DFT results

Crystal, Space group, System, Theory, Remark, Result
hexagonal rhenium, P6_3/mmc, "titanium diffusion by exchange with a vacancy, substitutional on the Re site, paired with V_Re", RPBE on r2SCAN geometries, the same calculation in r2SCAN missed its lab check on differences between solutes, intrinsic diffusion activation energy (equilibrium vacancies) 4.48 eV; activation energy of diffusion at a fixed vacancy concentration 1.35 eV
4H-silicon carbide, P6_3mc, "B_Si center, 4H polytype, charge -1, on the Si site with 4 C at 1.89 to 1.90 Å, atom: Si with 4 C at 1.88 to 1.91 Å, 3.0 Å from the defect", r2SCAN ΔSCF, such values missed their lab check; the frozen core may make Si's shifts 10 to 20% too large, Si 2p BE shift referenced to the same crystallographic site in the pristine host -0.50 eV; Si 2p core-level shift with respect to the site-averaged pristine bulk value -0.48 eV; initial-state contribution to the Si 2p core-level shift relative to the same site in the perfect crystal -0.48 eV; ΔEB(Si 2p) due to final-state effects (vs. the same site in the pristine host) -0.02 eV
"HfO2:(Lu,Nb) in the polar Pca2₁ phase, on 3.12% and 3.12% of cation sites respectively", -, "cell and ions relaxed to zero stress, single Hf30LuNbO64 SQS cell", HSE06 on r2SCAN+rVV10 geometries, not checked against measurements, calculated VBM–CBM gap (counting any defect levels) 4.6 eV
monoclinic ZrO2, P21/c, "F on O's site next to a vacancy of O, in its lowest form at each charge", DD-r2SCAN, not checked against measurements, "defect relaxation volume in charge state -1 at EF = E_VBM 2.2 Å^3; relaxation volume of the defect with charge -1, electron chemical potential at the CBM 1.9 Å^3; strain derivative of the defect formation energy, dE_f/dε, for biaxial tension in the (001) plane, q = -1, EF at the VBM -104 meV/%; strain derivative of the defect formation energy under uniaxial tension along [100], charge state -1, Fermi level at the VBM -53 meV/%"
the product complex of the gas-phase ligand exchange AlF3 + AlI3 → AlF2I + AlFI2, -, singlet, ωB97X-D3(BJ), -, relative entropy at 298 K and 1 bar (vs. separated reactants) -165.1 J/(mol K); length of the additional F-Al bond between the two reactants 1.82 angstrom; Mayer bond order of the additional F–Al bond between the two reactants 0.60; Hirshfeld fragment charge (first reactant) -0.08 e
cubic silicon, Fd-3m, "interstitial B in the core of the full 60° dislocation, Burgers vector 1/2⟨110⟩, line along ⟨110⟩, glide plane (111), core structure: glide set, with a 5/7 ring and its core atoms paired along the line, one defect per 15.4 Å of line", HSE06 on r2SCAN geometries, the same calculation in r2SCAN missed its lab check, "binding energy to the dislocation (positive = attractive) for a mid-gap Fermi level, charge state -1 at the core and +1 in the bulk 2.19 eV; Eb to the dislocation (q = +1, Eb > 0 attractive) 1.81 eV; Eb to the dislocation (q = -1, Eb > 0 attractive) 2.82 eV"
α-aluminum oxide, -, "Sb_Al center, ground-state configuration in each charge state", DD-r2SCAN, not checked against measurements, "defect relaxation volume in charge state -1 at EF = E_VBM 18.0 Å^3; relaxation volume of the defect with charge -1, electron chemical potential at the CBM 10.0 Å^3"
"AlN(0001), with three F for every four top Al atoms", -, "band of the Al-F stretch of F bonded to Al (3 modes per cell), 1.0 nm² cell", PBEsol, not checked against measurements; the slab has an unscreened polarization field, out-of-plane IR intensity per cell 130 km/mol
antipolar orthorhombic (Pbca) Hf0.5Zr0.5O2 with C on 12.5% of the cation sites, -, "stress-free, one quasi-random Hf14Zr14C4O64 cell", LDA, not checked against measurements, "min(apc, bpc, cpc) 4.975 angstrom; intermediate pseudocubic lattice constant 5.047 angstrom; max(apc, bpc, cpc) 5.192 angstrom"
anatase TiO2:Hf (1 Hf_Ti per 8 f.u.), -, "pseudomorphic (001) layer, equibiaxial strain +2%, crystal symmetry P2", DD-PBE0 on r2SCAN+rVV10 geometries, not checked against measurements, calculated VBM–CBM gap 3.5 eV
Nb in place of Ga at the 180° domain wall on (10-10) in wurtzite GaN, -, "the zigzag inversion boundary IDB*, charge +2, one defect per 99 Å² of wall", LDA on r2SCAN+rVV10 geometries, "not checked against measurements; uncorrected for its images' field, which can attract the wall", "binding energy between defect and domain wall, Eb > 0 for attraction 0.203 eV; abs(ΔE) between the two domains 0.000 eV"
cubic tantalum, Im-3m, "substitutional Mn on the Ta site at the 1/2⟨111⟩ screw dislocation, b = 1/2⟨111⟩, line direction ⟨111⟩, defect spacing of 8.5 Å along the line", RPBE on PBEsol geometries, the same calculation in r2SCAN missed its lab check, "Eb to the dislocation, positive if attractive 0.04 eV"
bare Co(0001), -, "O atom (bonded to Mo, and to 3 Co of the surface) of intact adsorbed MoO2Cl2, coverage 1.19 per nm²", RPBE ΔSCF on r2SCAN+rVV10 geometries, "its lab check passed, but had no case like this; partly dissociated, with a bond stretched by over 18%; at best metastable, as a reacted form is lower", O 1s core-level binding energy relative to EF (calibrated against one experimental peak) 530.53 eV
amorphous Al2O3 on amorphous InGaZn4O7, -, O atom (bonded to 1 Al at 1.74 Å and 2 In at 2.09 to 2.14 Å; 2.3 Å into the amorphous InGaZn4O7 from the interface) in a stack, PBEsol ΔSCF on HSE06 geometries, atoms' shifts narrowly missed their lab check; one small model of the interface, O 1s binding energy shift relative to the average inside the amorphous InGaZn4O7 -0.01 eV; initial-state contribution to the O 1s core-level shift relative to the mean line inside the amorphous InGaZn4O7 -0.54 eV; final-state contribution to the O 1s core-level shift relative to the mean line inside the amorphous InGaZn4O7 0.53 eV
gaseous TaF3(OH)⁺, -, "singlet, cation of: trifluoro(hydroxo)tantalum", ωB97X-D3(BJ), -, center–ligand internuclear distance R(Ta–F) 1.815 angstrom; Ta–O distance 1.797 angstrom; angle F-Ta-F 110 °; F–Ta–O angle 109 °
Pca2₁ ZrO2 with 9.38% Ce on the cation sites, -, "cell and ions relaxed to zero stress, single Zr29Ce3O64 SQS cell", PBEsol, -, a lattice parameter 5.281 angstrom; unit-cell parameter b 5.090 angstrom; c 5.115 angstrom
B1 magnesium oxide, -, "Au_Mg center, ground-state configuration in each charge state", r2SCAN, the supercell may bias an open shell's anisotropy; not checked against measurements, "min. slope of formation energy vs. (001) biaxial tensile strain across orientational variants of the defect, charge 0 -204 meV/%; largest (most positive or least negative) strain derivative of the formation energy among defect orientations, (001) biaxial tension, q = 0 -46 meV/%; strain derivative of the defect formation energy for uniaxial stress along [110] (tensile strain positive), charge state 0, minimum over defect orientations -97 meV/%; strain sensitivity of the defect formation energy under [110] uniaxial tensile stress, signed maximum over orientations (q = 0) -22 meV/%"
clean (001) surface of C54-TiSi2, -, "inhibitor layer of acetylacetone (enol) (bound by Hacac → C5H7O2* + H*), 1.57 nm² supercell, coverage of 0.6 molecules/nm²", r2SCAN+rVV10, the slab has a lower form, work function Φ 3.32 eV
solid Fe(C7H7O)2 (C7H7O has SMILES CC([O-])=C1C=CC=C1), -, P21/c molecular crystal with 4 formula units in the primitive unit cell, rev-vdW-DF2, "this method missed its lab check on differences between like compounds; probably too high, as the crystal has no thermal expansion or disorder", "ΔS_subl (T = 298 K, P = 1 bar) 231 J/(mol K)"
gas-phase dissociation Co(acac)2⁻ → Co(acac) + acac⁻, -, acac: acetylacetonato, ωB97M-V//ωB97X-D3(BJ), not checked against measurements; the double hybrid and the other functionals disagree; a ground state's spin is unsure, dissociation energy (T = 0 K) 1.90 eV
β-silicon nitride, P6_3/m, "Cr_Si center, M_tot = 3 μ_B at q = -1, M_tot = 4 μ_B at q = -2", HSE06, -, (1-/2-) thermodynamic transition level above the valence band edge 4.15 eV; (1-/2-) thermodynamic transition level below the conduction band edge 1.62 eV
Ag at the (10-12)[1-210] symmetric tilt grain boundary in hcp Ru, -, one solute atom per 0.69 nm², PBEsol, the same calculation in r2SCAN missed its lab check, energy change on moving the solute from a substitutional site in bulk Ru to the most stable segregation site -0.59 eV
low-density amorphous InGaZnO4 (5.53 g/cm³), -, "O atom (bonded to 2 Ga and 1 Zn; 3.68 Å from the defect) at interstitial H (charge +1; as a hydroxyl; nearest metals Ga at 2.4 Å, Ga at 2.5 Å, In at 2.7 Å, Ga at 2.8 Å and In at 3.5 Å)", r2SCAN, such values missed their lab check; a learned potential made the glass, oxygen-17 quadrupolar coupling C_Q 4.93 MHz; asymmetry ηQ of the quadrupole coupling tensor 0.87
gaseous Ir(acac)3, -, name: tris(acetylacetonato)iridium, r2SCAN-D4//ωB97X-D3(BJ), not checked against measurements; the ion is at best metastable, electron affinity (adiabatic) 0.15 eV; E(neutral) − E(anion) at the anion's equilibrium geometry 0.40 eV
polar orthorhombic hafnia, Pca2_1, "Si_Hf center, charge -1, spin 1/2, about C1 symmetry, nucleus: O with 1 Si at 1.71 Å and 2 Hf at 2.11 to 2.23 Å, 1.71 Å from the atom with the most spin", HSE06, the electron may be partly the host's own, integrated p spin density inside the atomic PAW sphere 0.033 electrons
bulk InF3, R-3c, etch reaction InF3(s) + HBr(g) → InF2Br(g) + HF(g), RPBE//r2SCAN+rVV10, only r2SCAN+rVV10 has a lab check's verdict, ΔE_rxn per atom removed (overall reaction) 1.12 eV
α-gallium nitride, -, "Vac_N-H_i, charge state +1, total spin 1/2, point group approx. Cs", r2SCAN on HSE06 geometries, this charge is never the stable one, N↑ − N↓ summed over all Ga atoms 0.51 electrons; N↑ − N↓ summed over all H atoms 0.15 electrons; N↑ − N↓ summed over all N atoms 0.34 electrons
wurtzite GaN with Mg on 8.33% of the cation sites and Ti on 8.33% of the cation sites, -, "(0001) film at 0% biaxial strain, one quasi-random Ga40Mg4Ti4N48 cell", LDA, not checked against measurements, kt2 (electromechanical coupling) 2.9 %
gas-phase reaction TaF5 + CH3OH → Ta(CH3O)F4 + HF, -, -, transition-state theory with Eckart tunneling on ωB97M-V//ωB97X-D3(BJ), "this method missed its lab check on rates; overstated, as the saddle lies below the reactants", "log10 P_rxn (per collision, T = 100 °C, high-pressure limit) -3.4; log10 P_rxn (per collision, T = 200 °C, high-pressure limit) -3.7; log10 P_rxn (per collision, T = 300 °C, high-pressure limit) -3.8; log10 P_rxn (per collision, T = 400 °C, high-pressure limit) -3.9"
neutral aqueous hydrolysis of SiCl3-Cl at the Si–Cl bond, -, "alt. to lowest path found, associative mechanism, pure H₂O, 3 additional explicit H₂O", LC-ωPBE-D3(BJ)/SMD//B3LYP-D4, this method missed its lab check, Gibbs free energy barrier at 25 °C (largest rise from the reactants or any preceding minimum) 51.0 kJ/mol
zinc blende GaN with Gd on 33.3% of the cation sites, -, "stress-free, one quasi-random Ga32Gd16N48 cell", HSE06 on r2SCAN+rVV10 geometries, this method missed its lab check; 4f levels left out, calculated VBM–CBM gap (counting any defect levels) 2.9 eV
"Fe–As pair (neutral atoms, isolated)", -, "μ < 0 if As is δ−, lowest-energy electronic solution found", scalar-relativistic r2SCAN, -, dipole moment at R = 0.25 Å -1.74 D; dipole moment at R = 0.3 Å -0.55 D; dipole moment at R = 0.35 Å 0.54 D; dipole moment at R = 0.4 Å 1.06 D; dipole moment at R = 0.45 Å 1.31 D; dipole moment at R = 0.5 Å 1.44 D